DFT results

compound, symmetry, method, formation energy [eV/atom], experiment
Mn(OH)3, P1, r2SCAN+rVV10, -1.4, "Mn(OH)3 (phase not stated): formation enthalpy = -212 kcal/mol (298 K, precipitated)"
U2GeAsTe2, P42/mmc, DFT-r2SCAN, -0.9, -